Calculated properties

- TiTaGe2 [P4/mmm, tetragonal]: PBE (remark: doubtful) ⟨vF⟩ 4.126 10⁵ m/s